First-principles data

crystal & theory & shortest bond from adsorbate C to surface Rh [Å] & shortest bond from adsorbate O to surface Rh [Å] & longest C-H bond length within the adsorbate [Å] & longest C-C bond length within the adsorbate [Å] & C-O bond length within the adsorbate [Å] \\
\hline
CH2CH(CH)O adsorbed on Rh(211) & rev-vdW-DF2 & 2.03 & 2.05 & 1.11 & 1.53 & 1.44 \\